We ran linear response in r2SCAN on BaPb6Sn2 (P4/mmm, No. 123) and found that its electron-phonon coupling λ in r2SCAN is 0.95.
When Nd2MgNiO6 (R-3) (temperature: 300) is calculated with HSE, the lattice thermal conductivity in its best direction at 300 K by the Boltzmann equation in HSE06 is 2.57 W/(m K), the mean lattice thermal conductivity with one isotope of each element at 300 K by the Boltzmann equation in HSE06 is 2.38 W/(m K), the share of the heat-carrying phonons' scattering that is by four-phonon collisions at 300 K by the Boltzmann equation in HSE06 is 22.2 %, the free path beyond which half of the heat is carried at 300 K by the Boltzmann equation in HSE06 is 2.7 nm, the lattice thermal conductivity along a at 300 K by the Boltzmann equation in HSE06 is 2.22 W/(m K) and the lattice thermal conductivity along b at 300 K by the Boltzmann equation in HSE06 is 2.22 W/(m K).
When NaTaN2 (Fd-3m, No. 227) is calculated with r²SCAN, the density is 8.44 g/cm³, the energy above competing phases is 65 meV/atom and the cohesive energy is 5.70 eV/atom.
We ran r²SCAN on the (2-1-13) Li8PbO6 surface (R-3, No. 148) and found that its surface energy is 0.77 J/m2.
We ran GGA-PBEsol on the (2 0 -1) WGeAs surface (C2/m, No. 12) and found that its work function is 4.74 eV.
We ran r²SCAN on EuSnI4 (P2/c, No. 13) and found that its density is 4.82 g/cm³, its energy above competing phases is 34 meV/atom and its cohesive energy is 2.91 eV/atom.
We ran r2SCAN+rVV10 on MgHg2S3 (Imm2) and found that its energy of formation is -0.67 eV/atom.
We ran r²SCAN on the (1 0 0) CdZn4Se5 surface (I-4m2, No. 119) and found that its surface energy is 0.40 J/m2.
We ran HSE06, on the structure from r2SCAN+U, of the electrons alone, at long wavelengths on Cu2Ti3O8 (C2/m) and found that its birefringence is 0.277 and its refractive index is 2.246.
We ran r²SCAN on V2GeC MAX phase and found that its density is 6.59 g/cm³, its energy above competing phases is -20 meV/atom, its cohesive energy is 5.73 eV/atom and its states at Fermi level is 0.62 per eV per atom. Measurements on it find a density of 6.5 g/cm³.
We ran r²SCAN on FeCo7 (Fm-3m) and found that its density is 8.87 g/cm³, its energy above competing phases is 43 meV/atom, its cohesive energy is 4.73 eV/atom and its states at Fermi level is 0.60 per eV per atom.
When Hf3SiN2 (P6_3/mmc, No. 194) is calculated with r²SCAN, the net moment is 0.00 μB/atom.
We ran r2SCAN+rVV10 on Sb2P3Te9 (P2_1/c, No. 14) and found that its net moment is 0.00 μB/atom.
When cubic AlP is calculated with r²SCAN, the lattice thermal conductivity along a at 300 K by the Boltzmann equation in r2SCAN is 106.58 W/(m K), the lattice thermal conductivity along b at 300 K by the Boltzmann equation in r2SCAN is 106.58 W/(m K), the lattice thermal conductivity along c at 300 K by the Boltzmann equation in r2SCAN is 106.58 W/(m K), the free path beyond which half of the heat is carried at 300 K by the Boltzmann equation in r2SCAN is 192.4 nm, the mean lattice thermal conductivity with one isotope of each element at 300 K by the Boltzmann equation in r2SCAN is 106.58 W/(m K) and the share of the heat-carrying phonons' scattering that is by four-phonon collisions at 300 K by the Boltzmann equation in r2SCAN is 8.5 %. Experimentally, AlP (F-43m) has a thermal conductivity of 92 W/(m K) (sphalerite, 300 K) and a thermal conductivity of 0.9 W/(cm K) (zincblende).
When CsDyZnTe3 (Cmcm, No. 63) is calculated with r2SCAN+rVV10, the bulk modulus is 23 GPa.
When the (01-12) CdCN2 surface (R-3m, No. 166) is calculated with r²SCAN, the ionization energy is 5.01 eV.
When ZnAlAsSe (R3m) is calculated with derived from AMSET without the carriers' screening of phonons (r2SCAN's bands fitted to HSE06's, with spin-orbit coupling), and from the phonons' Boltzmann equation (r2SCAN), the peak figure of merit with holes at 900 K for the lattice scaled from 300 K is 0.273.
We ran r²SCAN on kappa-carbide Co3AlC and found that its largest atomic moment is 0.99 μB, its magnetisation is 0.65 T, its size of the spin polarisation at Fermi level is 5 % and its lead of parallel spins over the best other order is 19 meV per magnetic atom.
When Au2GeO3 (P2_12_12_1, No. 19) (carriers: electrons) is calculated with HSE06 with spin-orbit coupling where it matters, over all directions, the mean electron mass is 1.45 m_e.
When V4SiN3 (P6_3/mmc, No. 194) is calculated with GGA-PBEsol, the bulk modulus is 260 GPa.
When HgZnSn2As4 (I-4, No. 82) is calculated with HSE06, intrinsic part, bands filled at 300 K, the spin Hall conductivity in HSE06 is 2 ħ/e S/cm and the spin Hall conductivity in HSE06 with the spin along its own flow is 1 ħ/e S/cm.
When the (10-12) hexagonal close-packed Zr surface is calculated with r²SCAN, the surface energy is 1.84 J/m2. Experimentally, Zr (α (hcp), P63/mmc) has a mean surface energy of 1.9 J/m².
When the (1 5 0) TaNbB surface (Cmcm, No. 63) is calculated with r2SCAN+rVV10, the surface energy is 3.37 J/m2.
We ran r²SCAN on Cs6BaCl8 (Fm-3m) and found that its bulk modulus is 12 GPa.